Calculations on Sb incorporated on the S sublattice (Sb_S) in rocksalt PbS with r2SCAN+rVV10 yield a distance from the Sb atom to its nearest neighbour, Pb (charge -1) of 2.99 Å and a displacement of the Sb atom from the lattice site (charge -1) of 0.02 Å.